Formula  Space group  Case  Method  Remark  Result
Y<sub>2</sub>In<sub>2</sub>Se<sub>5</sub>S  Cm, no. 8  under uniaxial strain of -3% in the [001] direction  r²SCAN+D3(BJ)  -  length of lattice vector a 20.34 Å; lattice parameter b 4.169 Å; lattice constant c 6.910 Å; theoretical density 4.979 g/cc; average nearest-neighbour interatomic distance 2.624 Å; smallest first-neighbour distance of selenium 2.529 Å
Sr<sub>2</sub>AuCu  Amm2, no. 38  -  HSE  doubtful: it includes the strain energy of another functional's geometry  E<sub>f</sub> -0.40 eV/atom
MgCdSe<sub>2</sub>  P-4m2, no. 115  -  GGA-PBEsol  -  average volume per atom 27.2 A^3/atom
SrCd4  I4/mmm  -  PET-MAD-S 1.6 (machine-learned potential)  doubtful: it relaxed to a cell whose proportions differ from the given one's by over 8%  G<sub>H</sub> 10.26 GPa; E<sub>Hill</sub> 28.40 GPa; second-order elastic constant C<sub>11</sub> 52.93 GPa; second-order elastic constant C<sub>12</sub> 27.49 GPa; second-order elastic constant C<sub>13</sub> 41.06 GPa; second-order elastic constant C<sub>33</sub> 50.92 GPa
MgZrAu<sub>2</sub>Si<sub>2</sub>  P-6m2, no. 187  -  MACE-MPA-0 (machine-learned potential)  -  E<sub>f</sub> -0.52 eV/atom
Sc<sub>3</sub>Ag<sub>2</sub>Zn  P4/mmm, no. 123  -  vdW-DF-cx  -  density of states N(E) averaged over approximately E<sub>F</sub> ± 0.2 eV 0.855 states/eV per atom
V<sub>2</sub>Rh<sub>3</sub>  Immm, no. 71  at 12 gigapascals  r²SCAN+SOC  -  density of states N(E) averaged over approximately E<sub>F</sub> ± 0.2 eV 0.933 states/eV per atom
lithium tellurite  P321, no. 150  -  TASK  -  effective mass of electrons 1.56 m0
Ir2CuZn  C2/m  -  PET-OMat-S (machine-learned potential)  -  average volume per atom 13.9 A^3/atom
Pb4Ge3Sn  Cm  -  r²SCAN  -  theoretical density 7.811 g/cc; average nearest-neighbour interatomic distance 2.784 Å; length of lattice vector a 17.60 Å; lattice parameter b 3.228 Å; lattice constant c 8.727 Å; β (conventional cell) 91.77 degrees
aluminum monophosphide  P4<sub>2</sub>/mnm, no. 136  under biaxial strain of -3% in the (100) plane  GFN1-xTB (tight binding)  -  average volume per atom 21.8 A^3/atom
Zr<sub>6</sub>CoSe<sub>2</sub>  P-62m, no. 189  -  SCAN  doubtful: it includes the strain energy of another functional's geometry  E<sub>f</sub> -0.79 eV/atom
AgAl<sub>5</sub>  C2/m, no. 12  with the lattice vectors of NiAl<sub>5</sub>  HSE  -  density of states N(E) averaged over approximately E<sub>F</sub> ± 0.2 eV 0.304 states/eV per atom
CsFeF<sub>6</sub>  R-3m, no. 166  -  GGA-PBEsol  -  incompressibility 14 GPa
Mg<sub>2</sub>SeTe  P4/mmm, no. 123  -  vdW-DF2  -  minimum optical phonon frequency ω<sub>min</sub> at the Γ point (imaginary modes negative) -67.19 1/cm
SnSi3  P-3m1  +4.5% uniaxial strain along [0001]  PET-OMAD-S (machine-learned potential)  -  orientation-averaged phonon thermal conductivity at 300 K 33.39 W m-1 K-1; in-plane (⊥ c) lattice thermal conductivity at 300 K 39.72 W m-1 K-1; c-axis phonon thermal conductivity κ<sub>ph</sub> at T = 300 K 20.74 W m-1 K-1; average lattice thermal conductivity of the isotopically pure crystal at 300 K 37.23 W m-1 K-1